Mn3Au4 (#139)
functional: r²SCAN
bulk modulus K: 119 GPa